## Cs2BaPu2O7 (space group I4/mmm)
r2SCAN+U results
largest sphere-integrated spin magnetic moment: 2.66 μ_B
E(best non-AM order) − E(best AM order): -4.7 meV per magnetic atom

## Au3Zn7 (space group C2/m)
r2SCAN results
G-modulus: 26.2 GPa
elastic modulus: 73.2 GPa
transverse contraction ratio: 0.40
density ρ: 11.6 g/cc
bulk modulus −V(∂P/∂V): 116 GPa
elastic anisotropy index Aᵁ: 0.94

## Cl6CsK2V (space group R3)
r2SCAN+U+rVV10 results
density-of-states mass of conduction electrons: 6.3 m₀
effective density of states at the conduction band edge at 300 K: 3.9e+20 cm^-3
energy difference from the first conduction band to the next with the same spin: 1.47 eV
spin splitting between the conduction band edges: 1.19 eV
effective mass of holes: 26 m₀
density of states effective mass of holes: 15 m₀

## AsCs4H (space group C2/c)
r2SCAN+rVV10 shifted to the HSE06 gap results
calculated absorption threshold measured from the band-gap energy: 0.25 eV
energy at which direct absorption first reaches 10 per micrometre: 1.73 eV
absorption coefficient at 589 nm from direct transitions: 28 per μm
ideal solar cell efficiency η (thickness L = 0.5 μm, direct absorption): 26.1 %